amorphous Si3N4 with 4.3 NH2 and 4.3 NH per nm², tetrakis(dimethylamido)hafnium adsorbed on a full inhibitor layer of 1,2,4-triazole (bound by triazole + NH2* → C2H2N3* + NH3; 3.4 per nm²), 1.16 nm² cell; transition-state theory on HSE06-D3(BJ)//r2SCAN+rVV10 (remark: not checked against measurements; one patch of a glass that a learned potential made; the slab has a lower form; with estimated vibrations); log10 of the rate constant of molecular desorption in s⁻¹ (150 °C) 11.0